Simulation summary

* SrMnP2 (space group P21/m, No. 11): DFT-r2SCAN net magnetic moment μ 0.00 Bohr magnetons per atom
* Ca2IrZn3 (space group R-3m, No. 166): r2SCAN+rVV10 net magnetic moment μ 0.00 Bohr magnetons per atom
* BaNiO2 (space group Ima2): r2SCAN+U net magnetic moment μ 0.00 Bohr magnetons per atom
* MoReCl7 (space group P21/c): r2SCAN+U+rVV10 net magnetic moment μ 0.67 Bohr magnetons per atom
* K2NiF4-type cesium tetrachlorocadmate: DFT-PBE net magnetic moment μ 0.00 Bohr magnetons per atom
* Cu5Mn4F18 (space group P21/c, No. 14): DFT-r2SCAN (remark: the magnetic order is undecided) net magnetic moment μ 0.56 Bohr magnetons per atom
* Tl2AgAsS4 (space group C2/c, No. 15): r2SCAN+rVV10 net magnetic moment μ 0.00 Bohr magnetons per atom
* RaSrCrSbO6 (space group F-43m, No. 216): DFT-r2SCAN net magnetic moment μ 0.00 Bohr magnetons per atom
* NiTi(BO3)2 (space group R-3, No. 148): DFT-PBE net magnetic moment μ 0.00 Bohr magnetons per atom
* Rb2La2ZnTe5 (space group C2/m, No. 12): r2SCAN+rVV10 net magnetic moment μ 0.00 Bohr magnetons per atom
* RbTaTe3 (space group P63/mmc, No. 194): r2SCAN+rVV10 net magnetic moment μ 0.00 Bohr magnetons per atom
* Na2Tl3MnO4 (space group P1, No. 1): DFT-r2SCAN net magnetic moment μ 0.00 Bohr magnetons per atom
* WC (space group Pmma): DFT-PBE net magnetic moment μ 0.00 Bohr magnetons per atom
* TlHoF4 (space group Cmcm, No. 63): DFT-r2SCAN (remark: 4f moments left out) net magnetic moment μ 0.00 Bohr magnetons per atom
* TiCuAs (space group Pnma): DFT-r2SCAN net magnetic moment μ 0.00 Bohr magnetons per atom
* CsAl3S5 (space group P21, No. 4): DFT-PBE net magnetic moment μ 0.00 Bohr magnetons per atom
* AgAl5Se8 (space group P-42m, No. 111): DFT-r2SCAN net magnetic moment μ 0.00 Bohr magnetons per atom
* tantalum diarsenide (TaAs2) (space group C2/m, No. 12): DFT-r2SCAN net magnetic moment μ 0.00 Bohr magnetons per atom
* HfNiBe4 (space group P-6m2, No. 187): DFT-r2SCAN net magnetic moment μ 0.00 Bohr magnetons per atom
* SrMgSiSe4 (space group Ama2): DFT-PBE net magnetic moment μ 0.00 Bohr magnetons per atom
* K2HgS2 (space group Pbcm, No. 57): r2SCAN+rVV10 net magnetic moment μ 0.00 Bohr magnetons per atom
* RbNaTa2O6 (space group R3m, No. 160): DFT-r2SCAN net magnetic moment μ 0.00 Bohr magnetons per atom
* chalcopyrite NaPN2 (space group I-42d, No. 122): DFT-HSE06 net magnetic moment μ 0.00 Bohr magnetons per atom
* full-Heusler Ru2VGe: DFT-r2SCAN net magnetic moment μ 0.25 Bohr magnetons per atom